Computed values

PET-OMat-S (machine-learned potential) predicts that Ag8Ga (I4/mmm) has a lowest optical phonon frequency at Γ (imaginary shown as negative) of 72.70 cm⁻¹.
LDA gives Nb1 S2 Se2 V1 (P3̄m1) (remark: doubtful) a lowest optical phonon frequency at Γ (imaginary shown as negative) of 39.84 cm⁻¹.
PET-OMAD-S (machine-learned potential) predicts that As3 Ga4 In1 P2 (Imm2) has a lowest optical phonon frequency at Γ (imaginary shown as negative) of 49.37 cm⁻¹.
EAM (force field) gives Ag4CuAl3 (P2/m) a lowest optical phonon frequency at Γ (imaginary shown as negative) of 50.19 cm⁻¹.
PBEsol predicts that V3 W4 (R3̄m) has a lowest optical phonon frequency at Γ (imaginary shown as negative) of 128.1 cm⁻¹.
MACE-MPA-0 (machine-learned potential) predicts that L12 Pd3Au (Pm-3m) has a lowest optical phonon frequency at Γ (imaginary shown as negative) of 114.6 cm⁻¹.
rVV10 gives Nb1 Pt3 S3 Se5 (P3m1) a lowest optical phonon frequency at Γ (imaginary shown as negative) of 20.25 cm⁻¹.
MACE-MPA-0 (machine-learned potential) gives AlW8 (I4/mmm) a lowest optical phonon frequency at Γ (imaginary shown as negative) of 98.38 cm⁻¹.
BEEF-vdW gives Co1 Mg1 V2 (F4̄3m) a lowest optical phonon frequency at Γ (imaginary shown as negative) of 177.2 cm⁻¹.
PET-OMat-S+D3(BJ) (machine-learned potential) gives Cu1 In1 Mg1 Te3 (Cm) a lowest optical phonon frequency at Γ (imaginary shown as negative) of 36.88 cm⁻¹.
GFN1-xTB (tight binding) gives Si2GeSn (Pmm2) (+4.5% biaxial strain in the (001) plane, other dimensions held) a lowest optical phonon frequency at Γ (imaginary shown as negative) of 75.60 cm⁻¹.
SevenNet-0 (machine-learned potential) predicts that Ni3 Rh4 (Cm) has a lowest optical phonon frequency at Γ (imaginary shown as negative) of 96.26 cm⁻¹.
PET-OMAD-S (machine-learned potential) gives I1 Li1 Ni1 O6 (P312) a lowest optical phonon frequency at Γ (imaginary shown as negative) of 149.8 cm⁻¹.
MACE-MPA-0 (machine-learned potential) gives Au1 Cu1 O1 S1 (R3m) a lowest optical phonon frequency at Γ (imaginary shown as negative) of -97.13 cm⁻¹.
LDA gives Ba1 Cl1 S1 (C2/m) a lowest optical phonon frequency at Γ (imaginary shown as negative) of 47.88 cm⁻¹.
PBEsol predicts that Cd1 La2 O2 P2 Zn1 (P4̄m2) has a lowest optical phonon frequency at Γ (imaginary shown as negative) of 55.17 cm⁻¹.
MACE-MPA-0 (machine-learned potential) gives Ba1 Ga2 O6 Sc1 (R3̄) a lowest optical phonon frequency at Γ (imaginary shown as negative) of 63.95 cm⁻¹.
SevenNet-0 (machine-learned potential) predicts that Ag1 Ir1 Ni6 (P4/mmm) has a lowest optical phonon frequency at Γ (imaginary shown as negative) of 99.74 cm⁻¹.
SevenNet-l3i5 (machine-learned potential) predicts that Y2Mn3CoSi4 (P-4m2) has a lowest optical phonon frequency at Γ (imaginary shown as negative) of 100.6 cm⁻¹.
r2SCAN gives γ-TiAl (P4/mmm) (+0.75% uniaxial strain along [110]) a lowest optical phonon frequency at Γ (imaginary shown as negative) of 276.4 cm⁻¹.
PET-OMAD-S (machine-learned potential) predicts that Cd1 Mg5 S5 Se1 (P3m1) has a lowest optical phonon frequency at Γ (imaginary shown as negative) of 31.37 cm⁻¹.
PET-MAD-S 1.6 (machine-learned potential) predicts that C2 Ge2 Ta3 Ti1 (P3m1) has a lowest optical phonon frequency at Γ (imaginary shown as negative) of 74.14 cm⁻¹.
PET-OMat-S (machine-learned potential) gives Hf1 Mg1 Te2 (P6₃/mmc) a lowest optical phonon frequency at Γ (imaginary shown as negative) of 41.10 cm⁻¹.
PET-OMat-S (machine-learned potential) predicts that Cu5 Rh1 (Amm2) has a lowest optical phonon frequency at Γ (imaginary shown as negative) of 78.35 cm⁻¹.